DFT results

crystal & space group & case & experiment & theory & remark & result \\
\hline
ordered MoSSe$_{0.25}$Te$_{0.75}$ & P3m1 & $\mathrm{Li_{i}}$[0] defect, 36-atom cell & - & PBE+D3(BJ) & - & maximum host-atom displacement 0.125 Å \\
GaAl5 & C2/m & neutral Al-on-Ga antisite, 36-atom cell, Ga-rich & - & DFT (LDA) & doubtful: it includes the strain energy of another functional's geometry & defect formation energy -0.1 eV \\
wurtzite zinc sulfide(10$\bar{1}$0) slab & P6$_3$mc & 13.1 Å film & ZnS (phase not stated): ionisation energy = 7.5 eV (photothreshold) & PBE0@PBE & - & IP 7.2 eV \\
cubic BaTiO3 & Pm-3m & - & Young's modulus = 120 GPa (cubic, ceramic, above Tc), C11 = 214 GPa (cubic), C12 = 140 GPa (cubic), C44 = 119 GPa (cubic); BaTiO3 (P4mm): Poisson's ratio = 0.325 (298 K); BaTiO3 (tetragonal, P4mm): shear modulus = 67 GPa (293 K, polycrystal average from single-crystal data) & DFT (LDA) & - & shear modulus (VRH average) 125.0 GPa; aggregate Young's modulus Y (VRH) 309.0 GPa; elastic modulus C$_{11}$ 347.4 GPa; elastic modulus C$_{12}$ 118.9 GPa; elastic modulus C$_{44}$ 132.8 GPa; Poisson's ratio from the Hill-averaged bulk and shear moduli 0.236 \\
NiTe2 & - & (10-10) film, about 10 Å thick, with I for the outermost Te & - & DFT-PBE & - & mean density of states in a window of roughly ±0.2 eV centred on E$_F$ 0.458 states/eV per atom \\
ZrAl3-type MgPd$_3$ & - & $\mathrm{Cd_{Pd}}$ defect (site 1 of 3), 4.17% Cd & - & DFT-r2SCAN & doubtful & mean density of states in a window of roughly ±0.4 eV centred on E$_F$ 0.574 states/eV per atom \\
ordered HfSnSe$_{3.5}$S$_{0.5}$ & Cm & - & - & vdW-DF-cx & doubtful: it includes the strain energy of another functional's geometry & HfSnS$_4$–HfSnSe$_4$ mixing energy (P3m1 endmembers as reference) -9.229 meV/atom \\
Fe$_6$As$_2$P & P$\bar{6}$ & - & - & revPBE & doubtful: it includes the strain energy of another functional's geometry & Fe$_2$P–Fe$_2$As mixing energy (P$\bar{6}$2m endmembers as reference) 4.048 meV/atom \\
LaPt$_2$Si$_2$ & Cmme & $\mathrm{Ga_{Si}}$ defect (5-fold site), 1 in 12 & - & DFT-PBEsol & - & mean density of states in a window of roughly ±0.4 eV centred on E$_F$ 0.502 states/eV per atom \\
Ga$_2$AlAsSb$_2$ & - & slab model of the (010) surface, about 9 Å thick ({100} on the underlying tetragonal axes), with P for the outermost As & - & HSE06@PBE & - & electron affinity 3.7 eV \\
Ag$_5$HgSn$_2$ & Pm & - & - & r2SCAN+SOC & doubtful: the k-mesh, or the interpolation on it, may be too coarse & mean density of states in a window of roughly ±0.4 eV centred on E$_F$ 0.243 states/eV per atom \\
YVAl$_6$(100) slab & I4mm & 6.0 Å film & - & DFT (LDA) & - & electron work function 4.2 eV \\
perovskite sodium zinc fluoride & - & - & - & HSE06@PBE & - & computed band-gap energy 6.3 eV \\
Pt & - & (111) film, about 14 Å thick, with Ru for the outermost Pt & - & DFT-PBEsol & - & mean density of states in a window of roughly ±0.2 eV centred on E$_F$ 1.490 states/eV per atom \\
Si$_2$CGe & P3m1 & $\mathrm{Ga_{Si}}$ defect (next to 1 Ge and 3 Si), 25% Ga & - & PBE+D3 & - & mean density of states in a window of roughly ±0.4 eV centred on E$_F$ 0.179 states/eV per atom \\
YHg(110) slab & Pm$\bar{3}$m & 7.8 Å film & - & DFT-r2SCAN & - & computed band-gap energy 0.0 eV \\
wurtzite aluminum arsenide & - & $\mathrm{As_{i}}$[0] defect, 48-atom cell & undoped AlAs (F-43m): band gap = 2.16 eV (approximate) & PBE+D3(BJ) & - & computed largest energy gap near the Fermi level 0.881 eV; computed gap between the highest occupied and lowest unoccupied levels 0.108 eV \\
reidite (zirconium silicate) & - & (001) slab, 5.2 Å film & - & DFT-PBE & - & IP 7.4 eV \\
rock-salt hafnium nitride(001) slab & - & 9.1 Å film & - & DFT-PBEsol & doubtful: it includes the strain energy of another functional's geometry & surface energy 1.8 J/m2 \\
GaAl$_2$P$_3$(11$\bar{2}$0) slab & P3m1 & 3.9 Å film & - & DFT-PBEsol & - & surface energy 0.8 J/m2 \\
AuCu$_2$Al(110) slab & Pmmm & 4.4 Å film & - & DFT-PBEsol & - & surface energy 1.1 J/m2 \\
zinc metasilicate & Ibam & - & ZnSiO3 (ilmenite, R-3): density = 5.253 g/cm³ (X-ray density, powder X-ray diffraction) & DFT-PBEsol & - & a 9.353 Å; lattice parameter b 10.91 Å; c-axis length 5.488 Å; density 3.355 g cm⁻³; avg. NN distance r$_{NN}$ 1.689 Å; avg. distance from Zn to its 4 NNs 1.935 Å \\
ordered In$_{0.5}$Ga$_{0.5}$S$_{0.5}$Se$_{0.5}$ & R3m & two-dimensional structure, 3 layers & - & DFT-PBE & - & computed band-gap energy 0.8 eV \\
AgSiF6 & P-1 & isolated sheet, 2 layers & - & PBE+D3(BJ) & - & electron work function 8.7 eV \\
NaLiTaVO$_6$ & R3 & - & - & PBE+U & - & harmonic mean of the directional hole effective masses 2.728 m_0 \\
MoPt2-type VPt$_2$(001) slab & - & 16.8 Å film & - & DFT-r2SCAN & - & mean density of states in a window of roughly ±0.2 eV centred on E$_F$ 0.998 states/eV per atom \\
ordered Mg$_{0.375}$Zn$_{0.625}$Te & Cm & - & - & DFT-PBE & - & E$_{form}$ -0.6 eV/atom \\
WCrO$_6$ & P4/n & two-dimensional structure, 2 layers & - & DFT-HSE06 & doubtful & electron affinity 8.6 eV \\
FeSi-type ruthenium monosilicide(001) slab & - & 11.8 Å film & - & PET-MAD-S 1.6 (machine-learned potential) & - & surface energy 2.3 J/m2 \\
ordered YSc$_{1.5}$Al$_{0.5}$N$_3$ & Cm & - & - & DFT-PBEsol & doubtful: the gap is so narrow that the bands may be inverted & electron effective mass 0.22 m_0 \\
ordered PbHf$_{0.5}$Zr$_{0.5}$S$_3$ & Pmc2$_1$ & - & - & DFT (LDA) & - & density 6.572 g cm⁻³; avg. NN distance r$_{NN}$ 2.545 Å; a 3.701 Å; lattice parameter b 13.60 Å; c-axis length 8.798 Å; avg. distance from Zr to its 6 NNs 2.532 Å \\
Co$_2$Ni$_3$Cu$_2$(11$\bar{2}$0) slab & R3m & 3.7 Å film & - & PET-OMat-S (machine-learned potential) & - & surface energy 2.2 J/m2 \\